First-principles data

At the WC+SOC level, CsCl-type NiAl (remark: doubtful) shows a Fermi-surface average of vF of 7.133 10⁵ m/s.
At the GGA-PBEsol level, NbTaCo2 [P4/mmm, No. 123] shows a Fermi-surface average of vF of 2.492 10⁵ m/s and a highest spin magnetic moment among all atomic sites of 1.316 Bohr magnetons.
At the GGA-PBE level, WMn2Sn [Fm-3m, No. 225] (+1.2% isotropic strain within the (001) plane) shows a Fermi-surface average of vF of 2.728 10⁵ m/s, a strain-induced change in total energy of 4.816 meV/atom and a mean in-plane stress σ∥ (positive = tensile) of 4.627 GPa.
At the GGA-PBE level, MnCoAlSi [F-43m, No. 216] shows a Fermi-surface average of vF of 3.094 10⁵ m/s, a Hill shear modulus of 113.4 GPa, a Young's modulus (Voigt–Reuss–Hill average) of 287.7 GPa, an elastic stiffness coefficient c11 of 343.3 GPa, an elastic stiffness coefficient c12 of 138.7 GPa and an elastic stiffness coefficient c44 of 121.5 GPa.
According to r2SCAN+SOC, PtPbSeTe [P4/mmm, No. 123] (remark: doubtful) has a Fermi-surface average of vF of 8.839 10⁵ m/s.
According to vdW-DF, CaSi2 [Fm-3m, No. 225] (remark: doubtful) has a Fermi-surface average of vF of 5.277 10⁵ m/s.
According to LDA, LaIn3 [Pm-3m, No. 221] (remark: doubtful) has a Fermi-surface average of vF of 5.869 10⁵ m/s.
At the GGA-PBE level, 1T-PdTe2 (6 GPa) (remark: doubtful) shows a Fermi-surface average of vF of 6.501 10⁵ m/s.
According to GGA-PBE, Al [Im-3m] (remark: doubtful) has a Fermi-surface average of vF of 16.16 10⁵ m/s.
According to GGA-PBEsol, NaTiNBr [R3m, No. 160] has a Fermi-surface average of vF of 1.619 10⁵ m/s and a highest spin magnetic moment among all atomic sites of 0.563 Bohr magnetons.
According to vdW-DF, CdRuP2 [R3m, No. 160] has a Fermi-surface average of vF of 3.333 10⁵ m/s.
At the GGA-PBE level, L12 LuAl3 (keeping the LuGa3 lattice) shows a Fermi-surface average of vF of 6.876 10⁵ m/s, a Hill shear modulus of 59.06 GPa, a Young's modulus (Voigt–Reuss–Hill average) of 139.6 GPa, an elastic stiffness coefficient c11 of 150.3 GPa, an elastic stiffness coefficient c12 of 34.52 GPa and an elastic stiffness coefficient c44 of 59.85 GPa.
According to revPBE, L12 Ag3In has a Fermi-surface average of vF of 11.69 10⁵ m/s.
According to LDA (VWN), LuGdIn2 [Fm-3m] has a Fermi-surface average of vF of 3.816 10⁵ m/s and a highest spin magnetic moment among all atomic sites of 6.952 Bohr magnetons.
At the WC level, HgBi3 [I4/mmm, No. 139] shows a Fermi-surface average of vF of 9.879 10⁵ m/s.
According to revPBE, TaNbP2 [P-6m2, No. 187] (under biaxial strain of +2.25% in the (0001) plane, other dimensions fixed) has a Fermi-surface average of vF of 3.608 10⁵ m/s.
According to r2SCAN+rVV10, YCl [F-43m, No. 216] has a Fermi-surface average of vF of 2.043 10⁵ m/s and an energy difference ΔE with respect to the R-3m phase of 535.2 meV/atom.
According to PW91, PbSn [Pm-3m] (remark: doubtful) has a Fermi-surface average of vF of 11.29 10⁵ m/s.
At the rSCAN level, CdAl [Fd-3m, No. 227] shows a Fermi-surface average of vF of 12.94 10⁵ m/s.
At the GGA-PBE level, hcp Re [P63/mmc, No. 194] (+1.6% uniaxial deformation along [1-100], cell otherwise fixed) (remark: doubtful) shows a Fermi-surface average of vF of 4.707 10⁵ m/s.
According to PW91, InGaNSb [R3m] (remark: doubtful) has a Fermi-surface average of vF of 4.365 10⁵ m/s.
According to r²SCAN, Pt2SbAs [P-6m2, No. 187] (under biaxial strain of +2% in the (0001) plane, other dimensions fixed) has a Fermi-surface average of vF of 7.387 10⁵ m/s.
At the AM05 level, ZrN [P63/mmc, No. 194] (uniaxial [0001] strain of +1%) (remark: doubtful) shows a Fermi-surface average of vF of 4.741 10⁵ m/s.
According to r²SCAN, ReMn2Si [Fm-3m] has a Fermi-surface average of vF of 3.424 10⁵ m/s.
According to GGA-PBE, B2 IrAl [Pm-3m, No. 221] has a Fermi-surface average of vF of 4.363 10⁵ m/s, a direction-averaged ωp of 4.363 eV and a ⟨ρλ⟩ (orientational average) of 23.00 10⁻¹⁶ Ω m².
Measurements on unstrained NdSe (cubic, Fm-3m) find an ordered moment of 1.57 μB (for Nd, 4.2 K). According to LDA, NdSe [Fm-3m, No. 225] (keeping the NdTe lattice) has a Fermi-surface average of vF of 0.595 10⁵ m/s, an electron spin polarization in an energy window around EF of 94.65 % and a highest spin magnetic moment among all atomic sites of 3.958 Bohr magnetons.
At the GGA-PBEsol level, ThZn2 [P6/mmm, No. 191] (remark: doubtful) shows a Fermi-surface average of vF of 3.629 10⁵ m/s.
According to GGA-PBEsol, LiAlPI [R3m, No. 160] has a Fermi-surface average of vF of 2.734 10⁵ m/s.
At the GGA-PBE level, CuAgO [F-43m, No. 216] shows a Fermi-surface average of vF of 1.243 10⁵ m/s.
At the GGA-PBE level, HfZr [P-6m2, No. 187] (4.5 GPa) (remark: doubtful) shows a Fermi-surface average of vF of 3.100 10⁵ m/s.
At the r²SCAN level, NiSe [P42/mmc, No. 131] (uniaxial [001] strain of +1.5%) shows a Fermi-surface average of vF of 1.527 10⁵ m/s, a strain-induced change in total energy of 1.395 meV/atom and a σ (uniaxial, tension positive) of 1.453 GPa.
According to LDA, MnNiGa2 [Fm-3m] has a Fermi-surface average of vF of 3.565 10⁵ m/s.